Calculated properties

gas-phase reaction Si(CH3)3(OCH3) + Si(OH)(NH2)3 → Si(CH3)3(OSi(NH2)3) + CH3OH, second reactant: a molecular model of a silanol on nitride; surface modeled: silicon nitride
functional: transition-state theory with Eckart tunneling on ωB97M-V//ωB97X-D3(BJ)
remark: not checked against measurements
log10 of the reaction probability per collision (100 °C, high-pressure limit): -22.3
log10 of the reaction probability per collision (200 °C, high-pressure limit): -19.2
log10 of the reaction probability per collision (300 °C, high-pressure limit): -17.2
log10 of the reaction probability per collision (400 °C, high-pressure limit): -15.7

low-density non-crystalline InGaZnO4 (mass density 5.24 g/cm³), Ga atom (bonded to 4 O at 1.84 to 1.86 Å), defect-free, quenched sample 4
functional: LAK on r2SCAN geometries
remark: such values missed their lab check; a learned potential made the glass
quadrupole coupling C_Q of ⁷¹Ga: 8.2 MHz

antiparallel bilayer of PtS2 with its upper layer shifted 1/6 of the cell's long diagonal from AbC CbA stacking, under a vertical pressure of 1 GPa, sites lettered from the bottom, anions in capitals, AbC AcB is at 1/3
functional: r2SCAN+rVV10
remark: not checked against measurements
energy (enthalpy) relative to AbC AcB stacking: 98.17 meV per unit cell
interlayer spacing between the facing atomic planes: 3.246 Å
electrostatic potential step (vacuum above minus below): 19.8 mV

surface-bound F atom on Si-terminated Mo5Si3(110)
functional: detailed balance with unit sticking on RPBE//rev-vdW-DF2
remark: the same calculation in rev-vdW-DF2 missed its lab check on binding energies
log10 of the desorption rate constant in s⁻¹ (200 °C): -34.1
log10 of the desorption rate constant in s⁻¹ (300 °C): -25.6
log10 of the desorption rate constant in s⁻¹ (400 °C): -19.7

Ag in place of one Cu atom 5.4 Å below the Cu(100) surface
functional: rev-vdW-DF2
height of Ag above the clean surface's top atoms: -5.31 Å
displacement of Ag from the lattice site: 0.05 Å
distance from Ag to the nearest Cu: 2.59 Å
Bader charge of Ag: -0.19 e
largest displacement of a host atom: 0.11 Å

Ga adatom on suspended graphene with a 5-7 tilt grain boundary (misorientation angle 21.8°), where it lands, in a periodic sheet of 96 atoms
functional: r2SCAN+rVV10
work function (on the atom's side): 3.99 eV

dicobalt hexacarbonyl tert-butylacetylene adsorbed on 4H-SiC(0001), with one OH on each top Si atom, coverage 0.56 per nm², intact
functional: RPBE-D3//r2SCAN+rVV10
remark: not checked against measurements; an idealized termination
adsorption energy (negative if bound): -0.77 eV

Pca2_1 Hf0.5Zr0.5O2:(Al,Sc) with 3.12% Al and 3.12% Sc on the cation sublattice and 1.56% charge-compensating V_O on the O sublattice, stress-free, one quasi-random Hf15Zr15AlScO63 cell
functional: DFT (PBEsol)
remark: not checked against measurements
Hill bulk modulus: 201 GPa
Hill shear modulus: 98 GPa